Calculated properties

compound & space group & system & method & remark & total energy minus that of the Cm configuration in which 44% of pairs are unlike [meV per atom] \\
\hline
AlGa2N3 & Cm, #8 & Cm chemical order, 50% hetero-pairs & DFT (PBEsol) & - & -1.599 \\
Ba4Hg2AsP3 & P1 & P1 order with 38% unlike pairs & DFT (PBEsol) & doubtful: it relaxed to a cell whose proportions differ from the given one's by over 8% & 3.990 \\
Ni5CuAg2Ru4 & Cm, #8 & Cm chemical order, 22% hetero-pairs & hybrid DFT (HSE06) & doubtful: it includes the strain energy of another functional's geometry & -0.988 \\